{"formula": "(110)-oriented orthorhombic TiAl surface", "sg": "Pmmm", "case": "7.1 Å thick layer", "xc": "MACE-MPA-0 (machine-learned potential)", "surface energy γ [J/m^2]": 1.30}
{"formula": "Zr3Al", "sg": "Pm-3m", "case": "(111) surface, 5.0 Å film", "xc": "PET-MAD-S 1.6 (machine-learned potential)", "surface energy γ [J/m^2]": 1.72}
{"formula": "(0001)-oriented trigonal Li2MnO2 surface", "sg": "P-3m1", "case": "20.9 Å thick layer", "xc": "rigid-ion Morse (force field)", "surface energy γ [J/m^2]": 0.69}
{"formula": "CaBrCl", "sg": "P2/m", "case": "(110) surface, 3.5 Å film", "xc": "PET-OMAD-S+D3(BJ) (machine-learned potential)", "surface energy γ [J/m^2]": 0.43}
{"formula": "V2AlC MAX phase", "sg": "P63/mmc", "case": "(11-20) surface, 7.2 Å film", "xc": "DFT (PBEsol)", "surface energy γ [J/m^2]": 3.17}
{"formula": "(110)-oriented cubic AlN surface", "sg": "F-43m", "case": "6.2 Å thick layer", "xc": "DFT (PBE)", "remark": "doubtful: it includes the strain energy of another functional's geometry", "surface energy γ [J/m^2]": 2.23}
{"formula": "(001)-oriented monoclinic Ga2Al2SiO8 surface", "sg": "C2/m", "case": "7.5 Å thick layer", "xc": "MACE-MPA-0+D3(BJ) (machine-learned potential)", "surface energy γ [J/m^2]": 1.58}
{"formula": "(0001)-oriented hexagonal WPb2 surface", "sg": "P6222", "case": "12.6 Å thick layer", "xc": "DFT (PBE)", "remark": "doubtful: it includes the strain energy of another functional's geometry", "surface energy γ [J/m^2]": 0.28}